{"compound": "Ir-substituting Zr at the [001] symmetric tilt Σ5 (310) grain boundary in CsCl-type IrAl", "system": "substitutional at the most open Ir site, one solute per 0.85 nm²", "method": "DFT (r2SCAN)", "remark": "not checked against measurements", "segregation energy from a substitutional site in bulk IrAl (negative if bound) [eV]": -2.83}